Computed values

HfZr2SiO8 [I-42m], 10 GPa / r2SCAN meta-GGA / static dielectric constant 19.1
Na2Mg2PAs [P4mm] / DFT (PBEsol) (remark: doubtful) / static dielectric constant 16.8
CuNbO3 [C2/m], -1.5% biaxial strain in the (100) plane / DFT (PBEsol) (remark: doubtful) / static dielectric constant 19.6
SrCa2As2 [P-3m1] / DFT (PBEsol) / static dielectric constant 14.6
KLiPtF6 [P312] / DFT (PBEsol) / static dielectric constant 4.7
KRb3Cl4F4 [Amm2] / DFT (PBEsol) / static dielectric constant 8.6
rhombohedral KNbO3 / r2SCAN meta-GGA / static dielectric constant 33.8 [lab value: KNbO3 (Amm2): static permittivity 700 (293 K, approximate value)]
AcAgOTe [P4/nmm] / DFT (PBEsol) (remark: doubtful) / static dielectric constant 18.1
ScAsO3 [R3m], in the unit cell of YAsO3 / DFT-LDA / static dielectric constant 23.3
Ba2SrO3 [Cmcm] / r2SCAN meta-GGA / static dielectric constant 19.7
fergusonite LaNbO4, under biaxial strain of +2% in the (010) plane / DFT (PBEsol) / static dielectric constant 25.7 [lab value: unstrained LaNbO4 (C2/c): static permittivity 19.3 (ceramic, at microwave frequency)]
ScIn2GaO6 [P-6m2] / DFT (PBEsol) / static dielectric constant 14.9